compound; symmetry; theory; result
Tl3AgMn2Cl9; P-3m1, No. 164; r2SCAN; "magnetic Curie temperature 340 K; mean-field ordering temperature 429 K; Weiss constant θ 429 K; magnon band width 75 meV"
Cs2Cu2CrS4; P42/mcm, No. 132; r2SCAN; "magnetic Curie temperature 9.5 K; mean-field ordering temperature 12 K; Weiss constant θ 12 K; magnon band width 4.7 meV; spin wave stiffness D 23 meV Å²; A_exch 0.08 pJ/m"